Computed values

alpha-Al2O3 (R-3c), Cl on O's site next to Y on Al's site, charge 0, spin 1/2, about C1 symmetry, nucleus: Cl with 3 Al at 2.12 to 2.24 Å and 1 Y at 2.44 Å, part of the defect, 2.44 Å from the atom with the most spin by r2SCAN on HSE06 geometries (remark: this charge is never the stable one; the isotropic part lacks core polarization; in a test radical the isotropic part was over 25% off the all-electron value) -> isotropic hyperfine parameter A_iso of chlorine-35 22.0 MHz, A_aniso(³⁵Cl) (A∥ = A_iso + 2A_aniso) -1.43 MHz